Simulation summary

crystal & symmetry & system & method & remark & result & experiment \\
\hline
BaCa₂MgO & P4/mmm, #123 & - & HSE06 & without LO-TO splitting & maximum zone-center phonon frequency (no LO-TO splitting) 238 cm-1 & - \\
BaSr₂O₃ & Immm, #71 & - & HSE06 & - & formation enthalpy -2.55 eV/atom & - \\
HfPdZn₂ & P4/mmm, #123 & - & SevenNet-0 (machine-learned potential) & - & volume 16.4 Å^3/atom & - \\
ZrAgAl₂ & P4/mmm, #123 & - & EAM (force field) & - & polycrystalline shear modulus in the Voigt-Reuss-Hill approximation 8.88 GPa; modulus of elasticity (Hill average) 25.67 GPa; C11 78.91 GPa; C12 77.17 GPa; C13 75.89 GPa; C33 84.03 GPa & - \\
Sr₂In₂O₅ & I4̄2m, #121 & on the lattice of Ba2In2O5 & DSH & - & calculated E_gap 4.08 eV & - \\
zircon-type scandium arsenate & I4₁/amd, #141 & - & r²SCAN & - & formation enthalpy -2.50 eV/atom & - \\
Mg2ZnO3 & P-3m1 & on the lattice of Mg2CdO3 & optB88-vdW & - & calculated E_gap 2.26 eV & - \\
Hf₂Nb₂Zn & I4/mmm, #139 & - & PET-OMat-S (machine-learned potential) & - & frequency of the lowest Γ-point optical mode (negative values denote imaginary frequencies) 72.80 cm-1 & - \\
wurtzite aluminum nitride & P6₃mc, #186 & +0.75% shear strain between [0001] and [1-100] & PBE0 & - & calculated lowest direct bandgap 6.505 eV & unstrained AlN (adamantine, P63mc): band gap = 6.2 eV (300 K) \\
SnSe₂ (tin diselenide) & R3̄m, #166 & - & r2SCAN+D3(BJ) & - & formation enthalpy -0.44 eV/atom & SnSe2 (P-3m1): formation enthalpy = -124.7 kJ/mol, or -0.4308 eV/atom (298 K) \\
Cr₂CuRuNi₂Ga₂ & C222, #21 & - & PET-OMat-S (machine-learned potential) & not the ground state; without LO-TO splitting & maximum zone-center phonon frequency (no LO-TO splitting) 272 cm-1 & - \\
CaMg₃Rh₄N₄ & I4̄2m, #121 & - & PET-MAD-S 1.6 (machine-learned potential) & - & formation enthalpy -0.46 eV/atom & - \\